DFT results

Within DFT-PBEsol, a neutral vacant N site (Va_N) (next to 1 Nb and 4 Ti) in CNNbTi in P-6m2 (cell size N_atoms = 36) is found to have a density of electronic states g(E) within roughly 0.4 eV on either side of the Fermi level of 0.467 states/eV per atom.

A neutral Zn-on-Ni antisite in ZrNi4Zn in F-43m (24-atom cell) was studied in DFT (LDA), where its density of electronic states g(E) within roughly 0.4 eV on either side of the Fermi level equals 0.677 states/eV per atom.

Within rev-vdW-DF2, a neutral vacant N site (Va_N) (site 1 of 3) in ordered Hf0.6Zr0.4N in C2/m (cell size N_atoms = 30) is found to have a density of electronic states g(E) within roughly 0.4 eV on either side of the Fermi level of 0.306 states/eV per atom.

Within DFT-PBEsol, TaW3Ge4Si4 in Cm is found to have a density of electronic states g(E) within roughly 0.4 eV on either side of the Fermi level of 0.242 states/eV per atom and a ΔH_mix relative to WGeSi (Cm) and TaGeSi (Cm) of -8.041 meV atom⁻¹.

Within SCAN, a neutral Y-on-Al antisite (Y_Al) (14-fold site) in Al8Cu4Y in Immm (cell size N_atoms = 26) is found to have a density of electronic states g(E) within roughly 0.4 eV on either side of the Fermi level of 0.304 states/eV per atom.

Within SCAN, Nb substituting for Zr (site 2 of 2) in ZrTiSi2 in Pmc21 (25% Nb) is found to have a density of electronic states g(E) within roughly 0.4 eV on either side of the Fermi level of 0.365 states/eV per atom.

Within MS2, Pd on the Ni site (Pd_Ni) (6-fold site) in Ge6Hf4Ni7 in Im-3m (14.3% Pd doping) is found to have a density of electronic states g(E) within roughly 0.4 eV on either side of the Fermi level of 0.726 states/eV per atom.

Within DFT-PBEsol, CdHgTe2 in P4/mmm is found to have a density of electronic states g(E) within roughly 0.4 eV on either side of the Fermi level of 0.420 states/eV per atom.

Hf on the Zr site (Hf_Zr) in NZr2 in P42/mnm (1 in every 16 substituted) was studied in DFT-PBE, where its density of electronic states g(E) within roughly 0.4 eV on either side of the Fermi level equals 0.502 states/eV per atom.

Within DFT-PBEsol, FeIn2O4 in Fd-3m (remark: doubtful) is found to have a density of electronic states g(E) within roughly 0.4 eV on either side of the Fermi level of 0.437 states/eV per atom and a spin polarization near EF of -93.94 %.

A neutral Ti-on-Nb antisite (Ti_Nb) in NbO4Ti in P-421m (cell size N_atoms = 24) was studied in DFT-r2SCAN (remark: doubtful), where its density of electronic states g(E) within roughly 0.4 eV on either side of the Fermi level equals 0.350 states/eV per atom and its spin polarization near EF equals 65.68 %.

Within SCAN, a neutral Mo-on-S antisite (Mo_S) (next to 2 Mo and 1 Re) in Mo2ReS8V in Pmm2 (cell size N_atoms = 24) is found to have a density of electronic states g(E) within roughly 0.4 eV on either side of the Fermi level of 0.272 states/eV per atom.

ordered CdHg2SnTe3.5S0.5 in I4/mmm was studied in DFT-PBE, where its density of electronic states g(E) within roughly 0.4 eV on either side of the Fermi level equals 0.363 states/eV per atom.

Within DFT-r2SCAN, hexagonal titanium diboride is found to have a density of electronic states g(E) within roughly 0.4 eV on either side of the Fermi level of 0.121 states/eV per atom.

Within BLYP, a neutral Ir-on-Si antisite (5-fold site) in LaIrSi3 in I4mm (25-atom cell) is found to have a density of electronic states g(E) within roughly 0.4 eV on either side of the Fermi level of 0.352 states/eV per atom.

Sn on the Nb site (Sn_Nb) in NbTe8W3 in Pm (1 in every 4 substituted) was studied in r²SCAN+rVV10, where its density of electronic states g(E) within roughly 0.4 eV on either side of the Fermi level equals 0.332 states/eV per atom.